polar orthorhombic (Pca21) ZrO2 with Y on 6.25% of the cation sites and Nb on 6.25% of the cation sites, (001) film at -2% biaxial strain, one quasi-random Zr28Y2Nb2O64 cell, uniform polarization reversal through the tetragonal structure by r2SCAN (remark: not checked against measurements) → switching barrier 35.2 meV per formula unit, energy of the reversed state relative to the start, with the dopants left in place -3.5 meV per formula unit, spontaneous polarization (half the charge switched along c) 58.3 μC/cm²
wurtzite AlN co-doped with Zn (8.33% of cation sites) and Si (8.33% of cation sites), (0001) film, equibiaxial strain +2%, one SQS realization, cell contents Al₄₀Zn₄Si₄N₄₈ by r²SCAN+rVV10 (remark: this method missed its lab check) → electromechanical coupling kt² 10.1 %
CsCu₄S₃ (space group P4/mmm), relaxed using the r2SCAN functional by PBEsol → product ρλ of resistivity and mean free path (constant mean free path, along a) 21.4 ×10⁻¹⁶ Ω m², product ρλ of resistivity and mean free path (constant mean free path, along c) 148 ×10⁻¹⁶ Ω m², product ρλ of resistivity and mean free path (constant mean free path, from the conductivity's mean over directions) 29.9 ×10⁻¹⁶ Ω m²
initially bare wurtzite ZnO(101̄0) with 1.5 O per 100 Å² each replaced by 2 F, cell area 1.34 nm² by r²SCAN+rVV10 → shift of the vacuum level from the unmodified surface (against the potential deep in the slab) 0.42 eV